DFT results

Calculations on Sn3Pd4Ba2Sb (#115) with r²SCAN yield a mean atomic volume of 25 Å³/atom.
Calculations on Y2Au4Zn3Al (P-4m2) with r²SCAN yield a mean atomic volume of 19 Å³/atom.